Ge₂TiSiO₈ (Pmmm) by hybrid DFT (HSE06) => formation energy referenced to the Pmmm phases of GeSiO₄ and GeTiO₄ 14.37 meV per atom